compound; symmetry; system; method; mean atomic volume [Å³/atom]
AuGaHfO3; P21/c; -; r²SCAN; 13.4
IrPt2CoTe6; P2/m; spin-restricted; r2SCAN+rVV10; 23.3
ScAs3Se6; R-3m; -; r2SCAN+rVV10; 22.6
Pa2Th3CdTe4; P4/mmm; spin-restricted; r2SCAN+rVV10; 27.2